Simulation summary

HfNb₂Mo₃ in P4/mmm
functional: BEEF-vdW
density of states within about 0.4 eV of the Fermi energy: 1.056 states/eV per atom

Ga₄Al₂PAs₅ in Pm, Cuᵢ⁰, 24-atom cell, from the pure elements
functional: WC
remark: doubtful: it includes the strain energy of another functional's geometry
energy of formation: 1.8 eV

La4AgZn2Al in R-3m, Sn substituting for Al, 1 in 4
functional: SOGGA
density of states within about 0.4 eV of the Fermi energy: 0.973 states/eV per atom

Ti₂TaNbCo₄Al₄ in Cm
functional: PET-OMat-S (machine-learned potential)
bulk modulus B0: 152 GPa

LaRhSn3 in I4mm
functional: DFT-LDA
density of states within about 0.4 eV of the Fermi energy: 0.390 states/eV per atom

BaLaAs in Fmmm
functional: r²SCAN+SOC
V/N: 34 Å³ per atom

MgTl2SiTe3Se in Cm
functional: GGA-PBEsol
V/N: 29 Å³ per atom

RbK₃Na₂As₂ in P3m1, (112̄0)-oriented surface, 10.6 Å film
functional: HLE16
EA: 2.1 eV

Rb₃TlLa₂In₂O₈ in C2/m
functional: GGA-PBEsol
E_form: -2.0 eV per atom

ScInAl₆N₈ in C2/m, P_N (site 3 of 4), 12.5% P
functional: r2SCAN meta-GGA
mean dopant–neighbour distance over the 6 closest atoms: 2.766 Å
change in cell volume per atom: 30.02 %

Sc₃Ru₂Cu in P4/mmm, (110)-oriented surface, 9.1 Å film
functional: HSE06 hybrid DFT
electron work function: 3.9 eV

Al₆SO₂Se₆ in Imm2
functional: GGA-PBEsol
excess enthalpy over a mechanical mixture of Imm2 Al₂SSe₂ and Imm2 Al₂OSe₂: 1.627 meV per atom

HfBr₂I₂ in P2/c
functional: r²SCAN+D3(BJ)
cell length a: 7.097 Å
cell parameter along the b axis: 7.924 Å
c lattice constant: 6.995 Å

CsRbAuP in Ama2, (110)-oriented surface, 12.2 Å film
functional: r2SCAN meta-GGA
mean nearest-neighbour distance: 2.909 Å
film thickness (nucleus to nucleus): 13.61 Å
minimum interatomic distance: 2.337 Å

CsVSe₂ in C2/c
functional: HSE06 hybrid DFT
magnetic moment per atom: 0.5 μB per atom

Ti₂Mn₄Al₃ in P3̄m1
functional: PBEsol+DMFT
largest long-lived d-shell local moment in the paramagnetic state: 1.222 Bohr magnetons
highest instantaneous on-site magnetic moment of the d electrons: 2.233 Bohr magnetons